Calculated properties

Within PBEsol, a (100)-oriented tetragonal Au₂Si₂Yb surface (space group I4/mmm) (10.6 Å thick) is found to have a surface energy per unit area of 1.19 J m⁻².

Within HSE12, a (010)-oriented monoclinic Ga₅P₄Sb surface (space group Cm) (3.9 Å thick) is found to have a conduction band minimum below the vacuum level of 3.31 eV.